a-In–Ga–Zn–O with cation ratio In:Ga:Zn = 1:3:2, O atom (bonded to 1 In and 3 Zn; 2.99 Å from the defect) at an O vacancy (charge 0; the missing O was bonded to 1 In, 1 Ga and 1 Zn; nearest metals Ga at 1.4 Å, Zn at 1.6 Å, In at 2.4 Å, Ga at 3.1 Å and In at 3.4 Å); LAK on r2SCAN geometries (remark: such values missed their lab check; a learned potential made the glass); ¹⁷O quadrupole coupling C_Q (eQV_zz/h) -1.81 MHz
low-density a-InGaZnO4 model with ρ = 5.24 g·cm⁻³, O atom (bonded to 1 Ga and 2 Zn; 3.67 Å from the defect) at interstitial H (charge -1; as a hydroxyl; nearest metals Zn at 2.4 Å, Zn at 2.5 Å, Zn at 2.6 Å, In at 3.1 Å and Ga at 3.3 Å); HSE06 on r2SCAN geometries (remark: such values missed their lab check; a learned potential made the glass; metals trap two of the electrons, and in HSE06 such forms are almost never as stable as charge +1; includes a lasting rearrangement of the glass); ¹⁷O quadrupole coupling C_Q (eQV_zz/h) -4.46 MHz
a-In-Ga-O (cation ratio In:Ga = 1:2), O atom (neighbours Ga at 1.82 Å (which has 4 O), Ga at 1.87 Å (5 O), Ga at 2.10 Å (5 O); 2.42 Å from the defect) at an O vacancy holding one H (charge -1; as H on metal; the missing O was bonded to 4 Ga; nearest metals Ga at 1.7 Å, Ga at 2.0 Å, Ga at 2.2 Å, Ga at 2.2 Å and Ga at 3.3 Å); DFT-r2SCAN (remark: such values missed their lab check; a learned potential made the glass; it may ionize in a larger cell; metals trap two of the electrons, and in HSE06 such forms are almost never as stable as charge +1); ¹⁷O quadrupole coupling C_Q (eQV_zz/h) 6.25 MHz; quadrupolar asymmetry parameter ηQ 0.22
a-In–Ga–Zn–O with cation ratio In:Ga:Zn = 4:2:3, O atom (bonded to 2 In and 2 Zn at 1.98 to 2.40 Å), defect-free, melt-quenched sample 4; HSE06 on r2SCAN geometries (remark: such values missed their lab check; a learned potential made the glass); ¹⁷O quadrupole coupling C_Q (eQV_zz/h) -2.37 MHz
a-In–Ga–Zn–O with cation ratio In:Ga:Zn = 4:1:1, O atom (bonded to 1 In, 1 Ga and 1 Zn; 3.94 Å from the defect) at an O vacancy holding one H (charge -1; as H on metal; the missing O was bonded to 3 In and 1 Ga; nearest metals In at 2.2 Å, In at 2.2 Å, Ga at 2.6 Å, In at 2.9 Å and In at 3.0 Å); DFT-r2SCAN (remark: such values missed their lab check; a learned potential made the glass; metals trap two of the electrons, and in HSE06 such forms are almost never as stable as charge +1; includes a lasting rearrangement of the glass); ¹⁷O quadrupole coupling C_Q (eQV_zz/h) 4.84 MHz; quadrupolar asymmetry parameter ηQ 0.66
a-In–Ga–Zn–O with cation ratio In:Ga:Zn = 10:1:1, O atom (bonded to 3 In; 3.04 Å from the defect) at an O vacancy (charge 0; the missing O was bonded to 4 In; nearest metals In at 2.0 Å, In at 2.0 Å, In at 2.5 Å, In at 3.0 Å and Zn at 3.4 Å); DFT-r2SCAN (remark: such values missed their lab check; a learned potential made the glass; it may ionize in a larger cell); ¹⁷O quadrupole coupling C_Q (eQV_zz/h) 4.10 MHz; quadrupolar asymmetry parameter ηQ 0.04
a-In–Ga–Zn–O with cation ratio In:Ga:Zn = 3:1:2, O atom (bonded to 1 In and 3 Zn; 3.76 Å from the defect) at an O vacancy holding two H (charge 0; as two H on metals; the missing O was bonded to 2 In and 1 Ga; nearest metals Ga at 1.8 Å, In at 2.1 Å, In at 2.4 Å, Ga at 3.4 Å and Zn at 3.5 Å); HSE06 on r2SCAN geometries (remark: such values missed their lab check; a learned potential made the glass; the sign means little, as η is near 1); ¹⁷O quadrupole coupling C_Q (eQV_zz/h) 2.49 MHz
a-In-Ga-O (cation ratio In:Ga = 1:5), O atom (bonded to 2 In and 2 Ga; 2.84 Å from the defect) at interstitial H (charge +1; as a hydroxyl; nearest metals Ga at 2.3 Å, Ga at 2.4 Å, Ga at 2.5 Å, In at 3.1 Å and In at 3.2 Å); HSE06 on r2SCAN geometries (remark: such values missed their lab check; a learned potential made the glass); ¹⁷O quadrupole coupling C_Q (eQV_zz/h) 2.23 MHz
a-In–Ga–Zn–O with cation ratio In:Ga:Zn = 2:1:1, O atom (bonded to 2 In and 1 Zn; 3.20 Å from the defect) at an O vacancy holding two H (charge +2; as one H on metal and a hydroxyl; the missing O was bonded to 4 In; nearest metals In at 2.0 Å, In at 2.3 Å, In at 2.4 Å, In at 2.7 Å and In at 3.6 Å); HSE06 on r2SCAN geometries (remark: such values missed their lab check; a learned potential made the glass); ¹⁷O quadrupole coupling C_Q (eQV_zz/h) 5.36 MHz
a-In–Ga–Zn–O with cation ratio In:Ga:Zn = 5:1:6, O atom (bonded to 2 In and 2 Zn; 2.74 Å from the defect) at interstitial H (charge -1; as a hydroxyl; nearest metals Zn at 2.5 Å, In at 2.6 Å, In at 2.6 Å, Ga at 2.7 Å and Zn at 2.9 Å); DFT-r2SCAN (remark: such values missed their lab check; a learned potential made the glass; it may ionize in a larger cell; metals trap two of the electrons, and in HSE06 such forms are almost never as stable as charge +1); ¹⁷O quadrupole coupling C_Q (eQV_zz/h) 3.12 MHz; quadrupolar asymmetry parameter ηQ 0.57
amorphous In-Ga-Zn oxide (In:Ga:Zn = 2:2:1), O atom (bonded to 2 Ga and 1 Zn at 1.82 to 1.95 Å), defect-free, quenched sample 5; HSE06 on r2SCAN geometries (remark: such values missed their lab check; a learned potential made the glass); ¹⁷O quadrupole coupling C_Q (eQV_zz/h) 5.73 MHz
a-In–Ga–Zn–O with cation ratio In:Ga:Zn = 1:1:4, O atom (bonded to 2 In and 2 Zn; 3.08 Å from the defect) at an O vacancy holding one H (charge -1; as H on metal; the missing O was bonded to 1 In and 3 Zn; nearest metals Zn at 1.6 Å, Zn at 1.8 Å, In at 2.0 Å, Zn at 2.1 Å and Zn at 3.5 Å); HSE06 on r2SCAN geometries (remark: such values missed their lab check; a learned potential made the glass; it may ionize in a larger cell; metals trap two of the electrons, and in HSE06 such forms are almost never as stable as charge +1); ¹⁷O quadrupole coupling C_Q (eQV_zz/h) -2.03 MHz
a-In–Ga–Zn–O with cation ratio In:Ga:Zn = 1:2:1, O atom (bonded to 1 In and 2 Ga at 1.84 to 2.08 Å), defect-free, melt-quenched sample 3; HSE06 on r2SCAN geometries (remark: such values missed their lab check; a learned potential made the glass); ¹⁷O quadrupole coupling C_Q (eQV_zz/h) 6.83 MHz
amorphous In-Ga-Zn oxide (In:Ga:Zn = 1:1:2), O atom (bonded to 1 In, 1 Ga and 1 Zn; 3.53 Å from the defect) at an O vacancy (charge 0; the missing O was bonded to 2 In and 2 Zn; nearest metals Zn at 1.7 Å, In at 1.8 Å, In at 2.5 Å, Zn at 2.6 Å and Zn at 3.5 Å); LAK on r2SCAN geometries (remark: such values missed their lab check; a learned potential made the glass); ¹⁷O quadrupole coupling C_Q (eQV_zz/h) 4.72 MHz
a-In-Ga-O (cation ratio In:Ga = 1:1), O atom (bonded to 1 In and 2 Ga; to 2 In and 2 Ga without the defect; 3.96 Å from the defect) at an O vacancy (charge +2; the missing O was bonded to 1 In and 2 Ga; nearest metals In at 2.1 Å, Ga at 2.2 Å, Ga at 2.3 Å, Ga at 2.7 Å and Ga at 3.2 Å); DFT-r2SCAN (remark: such values missed their lab check; a learned potential made the glass; includes a lasting rearrangement of the glass); ¹⁷O quadrupole coupling C_Q (eQV_zz/h) 4.77 MHz; quadrupolar asymmetry parameter ηQ 0.42
a-Ga-Zn-O (cation ratio Ga:Zn = 1:1), O atom (bonded to 2 Ga and 1 Zn at 1.83 to 2.05 Å) (the lower in coupling of 2 such), defect-free, melt-quenched sample 1; DFT-r2SCAN (remark: such values missed their lab check; a learned potential made the glass); ¹⁷O quadrupole coupling C_Q (eQV_zz/h) 4.92 MHz; quadrupolar asymmetry parameter ηQ 0.21